Calculations on LaPt2Ge2 (space group P21/c) with r²SCAN yield a shear elastic modulus of 50 GPa and an elastic modulus (E) of 135 GPa.